Compound  Case  Method  Remark  Activation energy for interlayer sliding [meV per unit cell]  Energy barrier per unit area for interlayer sliding [meV Å⁻²]
bilayer α-In2Se3 with oppositely polarized layers (tetrahedral sides inward) sliding from AcBbA BcCaB into AcBbA CaAbC registry  at +2% biaxial strain, sites lettered from the bottom, anions in capitals  optB86b-vdW  not checked against measurements; a layer's own planes slip at some shifts, so it may keep its form only by symmetry; sensitive to the choice of valence shells; a change to the β form may be easier than sliding  24.16  1.637